DFT results

When zinc silicon phosphide [No. 33] is calculated with TM (remark: doubtful: it includes the strain energy of another functional's geometry), the formation energy per atom is -0.3 eV atom⁻¹. Experiment gives ZnSiP2 (I-42d) a formation enthalpy of -123.9 kJ/mol. We ran PBEsol on ErTlS2 [R-3m] and found that its formation energy per atom is -1.4 eV atom⁻¹. We ran HSE06 on CaNi2As2 [No. 129] (remark: doubtful: it includes the strain energy of another functional's geometry) and found that its formation energy per atom is -0.7 eV atom⁻¹. When MgIn2ZrN4 [No. 25] is calculated with r2SCAN, the formation energy per atom is -0.7 eV atom⁻¹.